Computed values

## Lu2S3 (R-3c), -1% uniaxial strain along [11-20]
SevenNet-0 (machine-learned potential) results
ΔE vs. the undeformed cell: 0.492 meV per atom
uniaxial stress σ (positive in tension): -0.664 GPa

## BiCoO<sub>2</sub>S (Pmm2), at 3 GPa
optB88-vdW results
total magnetic moment per atom: 0.00 μB/atom